First-principles data

amorphous form of InGaZnO4, O atom (bonded to 1 In, 1 Ga and 2 Zn; 3.82 Å from the defect) at interstitial H (charge +1; as a hydroxyl; nearest metals Zn at 2.5 Å, Ga at 2.5 Å, In at 2.6 Å, Zn at 2.6 Å and In at 2.9 Å); LAK on r2SCAN geometries (remark: such values missed their lab check; a learned potential made the glass; includes a lasting rearrangement of the glass); ¹⁷O C_Q 4.12 MHz